First-principles data

When the band of the antisymmetric Ru-C stretch of CH bonded to two C and Ru (the lower in wavenumber of 2 such; 3 modes per cell) at the reacting site after the step RuCp2 → C10H9Ru* + H* (RuCp2 dissociates at a C-H bond of a ring) on ruthenium(0001) carrying a quarter monolayer of oxygen in hcp hollows, (2×2) (supercell cross-section 1.0 nm²) is calculated with PBEsol (remark: such values missed their lab check in r2SCAN+rVV10; the product may have lower forms), the harmonic band position averaged over modes with intensities as weights is 409 cm⁻¹.
When B trapped at a vacancy of V in vanadium disilicide (P6222) (B coordinated by 4 Si and 3 V) is calculated with RPBE on rescaled r2SCAN geometries (remark: not checked against measurements), the interstitial B–vacancy binding energy without zero-point correction (positive = attractive) is 0.41 eV and the trapping energy of interstitial boron at the vacancy (positive if trapping is favourable, including r2SCAN zero-point energy) is 0.40 eV.
We ran binary-encounter-Bethe (BEB) theory on Hartree-Fock orbitals with an ωB97M-V threshold on gaseous Hf(iPr)(NMe2)3 (name: tris(dimethylamido)(isopropyl)hafnium) (remark: not checked against measurements) and found that its peak value of the total electron ionisation cross-section Q_ion is 35.7 Å² and its electron energy at the peak of the ionisation cross section is 75 eV.
We ran harmonic transition-state theory on optB88-vdW//rev-vdW-DF2 on the reaction AlH(acac)* → Al(acac)* + H* on Al/Cu-terminated θ-CuAl2(101) (acac: acetylacetonate) (remark: the same calculation in rev-vdW-DF2 missed its lab check on barriers) and found that its 200 °C forward rate constant, log10(k/s⁻¹) is 5.8, its 300 °C forward rate constant, log10(k/s⁻¹) is 7.5, its 400 °C forward rate constant, log10(k/s⁻¹) is 8.6 and its log10 k_b (s⁻¹ per site, unit coverages) at 300 °C is 11.0.
When the protonolysis reaction AlF2I(g) + HI(g) → AlFI2(g) + HF(g) is calculated with ωB97M-V//ωB97X-D3(BJ), the Eckart κ(T) for the highest transition state at T = 100 °C is 1, the Eckart κ(T) for the highest transition state at T = 200 °C is 1, the Eckart κ(T) for the highest transition state at T = 300 °C is 1 and the Eckart κ(T) for the highest transition state at T = 400 °C is 1.
When an O atom (bonded to 2 O) of intact adsorbed O3 on fluorinated (-111) face of monoclinic-phase HfO2 carrying 18.3 fluorine atoms per square nanometer (0.76 nm⁻² coverage) is calculated with PBEsol ΔSCF on r2SCAN+rVV10 geometries (remark: its lab check passed, but had no case like this; the surface is metastable, as it has a lower form; less sure, as electrons probably drifted into a level that the hole pulls down; functionals disagree widely), the O 1s binding energy (referenced to the vacuum level of the adsorbate-free surface, calibrated to one measured line) is 544.98 eV and the binding energy offset of the oxygen 1s photoemission peak from the substrate's own peak is 7.15 eV.
We ran collision-limit rate theory on PBE0-D3(BJ)//ωB97X-D3(BJ) on gas-phase ligand exchange between TaH2I3 and BH3 to form TaH3I2 and BH2I (remark: not checked against measurements; no saddle was found, and the real rate may be far lower; the pair may be trapped as a complex) and found that its log10 rate constant (upper bound, cm3 molecule-1 s-1, 100 °C, high-P limit) is -18.9, its log10 rate constant (upper bound, cm3 molecule-1 s-1, 200 °C, high-P limit) is -16.5, its log10 rate constant (upper bound, cm3 molecule-1 s-1, 300 °C, high-P limit) is -14.8 and its log10 rate constant (upper bound, cm3 molecule-1 s-1, 400 °C, high-P limit) is -13.6.
When an O atom (neighbours Ga at 1.83 Å (which has 4 O), Zn at 2.07 Å (5 O), In at 2.20 Å (6 O), Ga at 2.32 Å (5 O); 2.97 Å from the defect) at interstitial H (charge -1; as H on metal; nearest metals Ga at 1.6 Å, Ga at 2.9 Å, In at 3.0 Å, Zn at 3.5 Å and Ga at 3.5 Å) in In-Ga-Zn oxide (amorphous, 3:2:1 metal atomic ratio) is calculated with LAK on r2SCAN geometries (remark: such values missed their lab check; a learned potential made the glass; usually not the lowest form at this charge), the oxygen-17 quadrupolar coupling C_Q is -2.43 MHz and the η_Q is 0.08.